Calculated properties

1. La3BiO4Cl4 [Amm2]: r²SCAN theoretical lowest direct energy gap with spin–orbit effects 3.88 eV
2. RbTlS5 [Cm]: r²SCAN+rVV10 theoretical lowest direct energy gap with spin–orbit effects 1.79 eV
3. LiYPtSn [F-43m]: r²SCAN theoretical lowest direct energy gap with spin–orbit effects 1.36 eV
4. KBi3O4I2 [Amm2]: r²SCAN theoretical lowest direct energy gap with spin–orbit effects 1.81 eV
5. NaAc2TaS6 [R-3]: r²SCAN+rVV10 theoretical lowest direct energy gap with spin–orbit effects 1.38 eV
6. NASICON-type KSn2(PO4)3: r²SCAN theoretical lowest direct energy gap with spin–orbit effects 4.65 eV
7. Ba2MgSb2 [Ibam]: r²SCAN+rVV10 theoretical lowest direct energy gap with spin–orbit effects 0.89 eV
8. Ra2ZnGe2O7 [P-42_1m]: r²SCAN theoretical lowest direct energy gap with spin–orbit effects 3.68 eV
9. Tl2AgAsSe4 [P1]: r²SCAN+rVV10 theoretical lowest direct energy gap with spin–orbit effects 1.27 eV
10. Rb2NaScI6 [Fm-3m]: r²SCAN+rVV10 theoretical lowest direct energy gap with spin–orbit effects 2.34 eV
11. Th2Te3O11 [P21/c]: r²SCAN theoretical lowest direct energy gap with spin–orbit effects 3.36 eV
12. RaH2 [P6_3/mmc]: r²SCAN theoretical lowest direct energy gap with spin–orbit effects 3.15 eV